crystal & functional & calculated band gap [eV] & expt. \\
\hline
rock-salt calcium oxide & HSE06 hybrid DFT & 5.32 & band gap = 6.9 eV (rocksalt) \\